formula  space group  system  functional  E_f [eV atom⁻¹]
Ga2Ge3La10Mg5O29  P1  -  r2SCANh  -3.13
Nb3O9Pr  Pna2_1  -  r2SCAN meta-GGA  -3.11
Bi4K3Nb14  P4/mmm  no spin  r2SCAN+rVV10  -0.07
Al3O8V3  R-3m  -  r2SCAN meta-GGA  -2.91
InO6TeTl  P4_2nm  -  r2SCAN+rVV10  -1.30
O11P2W2  P2_1/c  -  r2SCAN+U  -2.27
CuLi7O16Si4Sr4  P2  -  r2SCAN meta-GGA  -2.79
Ce2La2N5Ti  Immm  -  DFT (PBEsol)  -1.46
Ca3Co8Ge8Na2  I4/mmm  -  r2SCAN+rVV10  -0.31
AuScO2  P63/mmc  -  r2SCAN meta-GGA  -2.43
Gd10Lu3O24Sc3  R3  -  r2SCAN meta-GGA  -3.75
SiTi2  I4/mcm  -  DFT (PBEsol)  -0.73
ordered AlAs0.5P0.5  I-42d  -  HSE06+D3  -0.61
Cu3Au-type MnNi3  -  -  r2SCAN meta-GGA  -0.20
ordered PtSe0.5S0.5  P-4m2  -  HSE06 hybrid DFT  -0.55
As6HfMg4Rh6  Im-3m  -  r2SCAN meta-GGA  -0.68
Be2MgTe4Zn  Pc  -  r2SCAN+rVV10  -0.59
Al2LiMg2PTe4  C2  -  r2SCAN meta-GGA  -0.86
Cu4Mg4NiO9  Imm2  -  HSE06 hybrid DFT  -1.70
GdIn13Se21  P1  -  r2SCAN+rVV10  -0.76
A-site-ordered perovskite Cu3O12V4Y  -  -  r2SCAN meta-GGA  -2.28
CuTe2Y  P3m1  -  r2SCAN+rVV10  -1.05
Sn2GeO6  Pbcn  -  r2SCAN meta-GGA  -1.82
Hf22N16NbO24Ta  Pm  -  r2SCANh  -2.90
AlRh  Pm-3m  no spin  r2SCAN meta-GGA  -1.12
Br3Cs4Hg  P4/mmm  -  r2SCAN+rVV10  -1.57
HgP3Si21Zn3  P-3m1  -  r2SCAN+rVV10  -0.05
AcInO3  R3c  -  r2SCAN meta-GGA  -2.77
CdIn31P31Te  R3m  -  r2SCAN+rVV10  -0.34
GaIn3Ir4W4  P-43m  -  DFT (PBEsol)  0.08
Cd7I12  P2/m  -  r2SCAN+rVV10  -0.65
Ti2Pt3AuAl14  I4mm  -  r2SCAN meta-GGA  -0.67